DFT results

N12 gives InCaP (space group P3m1) a formation enthalpy of -0.52 eV/atom.